First-principles data

r²SCAN+rVV10 predicts that C₃H₅N₅O₂ in C2/c, No. 15 has a mean Bader charge (C) of 1.24 e, a mean Bader charge (H) of 0.37 e, a mean Bader charge (O) of -1.24 e and a mean Bader charge (N) of -0.62 e.
r2SCAN gives Rb6MgF8 in Fm-3m an energy above hull of 47 meV/atom, a cohesive energy of 3.94 eV/atom and a density of 3.50 g/cm³.
r2SCAN predicts that TaNb3V8 in P3m1 has a states at Fermi level with spin-orbit coupling of 0.85 per eV per atom and a cohesive energy with spin-orbit coupling of 5.38 eV/atom.
HSE06 predicts that F₈V₂Zr in C2/m, No. 12 has a calculated least direct gap of 3.10 eV.
r²SCAN+rVV10 predicts that AsBi₂La₄Se in P2/m, No. 10 has a states at Fermi level with spin-orbit coupling of 0.32 per eV per atom.
r²SCAN+rVV10 gives C7H3N2NaO6 in P3121 an energy above hull of 509 meV/atom, a cohesive energy of 5.09 eV/atom and a density of 1.90 g/cm³.
r2SCAN predicts that Ba₂Ca₈Mg in P4/mmm, No. 123 has a net moment of 0.00 μB per atom.
r²SCAN+U gives CoCu₃F₁₂Rb₂ in C2/m, No. 12 an energy of formation of -2.22 eV per atom.